Calculated properties

sapphire (Al₂O₃), phosphorus-on-aluminum substitution, charge +1, spin 1/2, about C3 symmetry, nucleus: Al with 6 O at 1.83 to 1.97 Å, 3.67 Å from the atom with the most spin, mean of 3 alike; DD-PBE0 on HSE06 geometries (remark: this charge is never the stable one); ²⁷Al CQ -2.80 MHz; integrated spin magnetization in the atom's Voronoi volume 0.003 electrons
second intermediate in the aqueous cleavage of the Si-N bond of Si(NH2)3-NHSi(NH2)3 (a cluster model of silicon nitride) by F⁻, 3 further explicit waters, etchant at 1 mol/L, associative path; at this point: adduct; B3LYP-D4/C-PCM; Si–N distance to the leaving group 2.038 Å; new Si–F bond length 1.736 Å; ∠(new bond, bond to LG) 179 deg
Cl at the fcc Ir Σ9 (114)[11̄0] symmetric tilt GB, one solute per 1.25 nm² of boundary area; r²SCAN (remark: not checked against measurements; the parted cell's thin grains changed as it relaxed); surface segregation energy from a substitutional site in bulk Ir, solute left at its as-cleaved site (negative if bound) -4.95 eV
amorphous In-Ga-Zn oxide (In:Ga:Zn = 5:1:3), O atom (bonded to 3 In; 2.70 Å from the defect) at interstitial H (charge -1; as a hydroxyl; nearest metals Zn at 2.6 Å, In at 2.6 Å, Zn at 3.0 Å, In at 3.0 Å and In at 3.2 Å); LAK on r2SCAN geometries (remark: such values missed their lab check; a learned potential made the glass; it may ionize in a larger cell; metals trap two of the electrons, and in HSE06 such forms are almost never as stable as charge +1; includes a lasting rearrangement of the glass); nuclear quadrupole coupling constant C_Q of ¹⁷O 5.59 MHz
bare (110) face of tungsten, reaction Hf(MeCp)2Me(OMe) → Hf(MeCp)2(OMe)* + Me* (Hf(MeCp)2Me(OMe) = methoxo(methyl)bis(methylcyclopentadienyl)hafnium) at a full inhibitor layer of ethanol (bound by EtOH → C2H5O* + ½ H2; 6.7 per nm²), surface cell area 1.48 nm²; rev-vdW-DF2//r2SCAN+rVV10 (remark: not checked against measurements; an unconfirmed saddle; the inhibitors move aside, over an unknown barrier); ETS − E(separated reactants) 2.28 eV; surface reaction barrier starting from the adsorbed state 2.92 eV; change in transition-state energy due to the inhibitor (inhibited − uninhibited, most favorable site on each) 4.82 eV
gaseous SiH2Br⁻, singlet, anion of: bromosilyl radical; ωB97X-D3(BJ); Si Hirshfeld charge -0.28 e; charge on each hydrogen atom by Hirshfeld partitioning -0.16 e; Br Hirshfeld charge -0.41 e
aqueous-phase [Ni(NH₃)₃(OH)(H₂O)₂]+, octahedral coordination, spin triplet; ωB97M-V/SMD//B3LYP-D4 with no outer waters; lowest Wiberg bond order from Ni to ammonia 0.22; highest Wiberg bond order from Ni to ammonia 0.23; Ni-OH bond order (Wiberg) 0.22; Ni–O(H2O) WBI 0.11
alpha-quartz SiO₂, nitrogen-on-oxygen substitution next to an interstitial fluorine atom, charge -1, spin 1/2, about C1 symmetry, nucleus: O with 2 Si at 1.59 to 1.72 Å, 2.5 Å from the atom with the most spin; DD-PBE0 on HSE06 geometries; Fermi contact hyperfine coupling a_iso of ¹⁷O -11.2 MHz; anisotropic part b of the ¹⁷O hyperfine interaction (A∥ = a_iso + 2b) -3.32 MHz; ¹⁷O NQCC -5.18 MHz; integrated spin magnetization in the atom's Voronoi volume 0.017 electrons
a-InGaZnO₄ functionalized with OH at 6.9 groups/nm², Ti atom (bonded to 4 N, and to O of the surface) of intact adsorbed Ti(NMe2)4, surface concentration Γ = 0.86 nm⁻²; r2SCAN ΔSCF on r2SCAN+rVV10 geometries (remark: not checked against measurements; one small patch, and a learned potential made the glass; the surface is metastable, as it has a lower form; less sure for a transition metal in a compound); core-level Ti 2p3/2 binding-energy shift (relative to Ti bonded to 4 N in gaseous Ti(NMe2)4) 0.15 eV; initial-state part of the Ti 2p3/2 shift (relative to Ti bonded to 4 N in gaseous Ti(NMe2)4) 1.16 eV; final-state (screening) part of the Ti 2p3/2 shift (relative to Ti bonded to 4 N in gaseous Ti(NMe2)4) -1.01 eV
gaseous InF2Cl; HSE06-D3(BJ)//r2SCAN+rVV10 (remark: only r2SCAN+rVV10 has a lab check's verdict); dimerisation energy per dimer, negative if bound -1.98 eV
MoSi₂ (I4/mmm, no. 139), freestanding 0.78 nm (001) film, 6 atomic layers, Si termination top and bottom, bulk-truncated d12(Si–Mo) = 1.29 Å, ordered Cl adatoms (9.7 nm⁻²) on the top face only; PBEsol on rescaled r2SCAN geometries; electronic density of states D(EF) per atom of the conducting material 0.705 states/(eV atom)
YNi₄P₂ (P4₂/mnm, no. 136), crystal structure from r2SCAN; r2SCAN + Boltzmann transport with a constant mean free path (remark: this method missed its lab check); 1/(e·abs(mean RH)) at 295 K 1.93 ×10²² cm⁻³; Hall mobility per nm of mean free path at 295 K 1.97 cm²/Vs
4H-SiC (P6₃mc, no. 186), chromium-on-silicon substitution, 4H polytype, charge -1, spin 3/2, on the quasi-cubic site of Si, about Cs symmetry, nucleus: Si with 4 C at 1.85 to 1.91 Å, 3.12 Å from the atom with the most spin, mean of 2 alike; r2SCAN on HSE06 geometries (remark: the isotropic part lacks core polarization); A_iso(²⁹Si) -11.5 MHz; anisotropic ²⁹Si hyperfine constant b (A∥ = a + 2b) -0.69 MHz
second transition state in the aqueous cleavage of the Si-O bond of SiH-O at a corner of the cage Si4O6, whose other corners bear H (a cluster model of hydrogen silsesquioxane) by water (helped by H3PO4), 3 further explicit waters, etchant at 1 mol/L, associative path; at this point: Si-O forms; B3LYP-D4/C-PCM; Si–O distance to the leaving group 1.716 Å; unsigned wavenumber of the imaginary mode 60 1/cm; Si-O distance (forming bond) 2.926 Å; angle θ between the incipient bond and the bond to the leaving group (LG) 174 deg
gas-phase dissociative electron attachment e⁻ + W(OMe) → W + OCH3⁻; PBE0-D3(BJ)//ωB97X-D3(BJ) (remark: not checked against measurements; includes a large, rough spin-orbit shift; a ground state's spin is unsure); thermochemical reaction threshold ΔE(0 K) 2.17 eV
Mo(CO)₃ adsorbate on Mo(111); RPBE//rev-vdW-DF2 (remark: the same calculation in rev-vdW-DF2 missed its lab check); ΔEf [Mo(s), CH₄(g), H₂O(g), H₂(g) reference] 3.57 eV